Computed values

With r²SCAN, we obtain for SnHgEu [#186] an elastic tensor component C11 of 94.1 GPa, an elastic tensor component C12 of 45.3 GPa, an elastic tensor component C13 of 27.8 GPa, an elastic tensor component C33 of 58.9 GPa and an elastic tensor component C44 of 38.6 GPa.

With r2SCAN+rVV10, we obtain for Bi₃SbTe₂ [#15] (remark: elastically unstable) an elastic tensor component C46 of 23.4 GPa.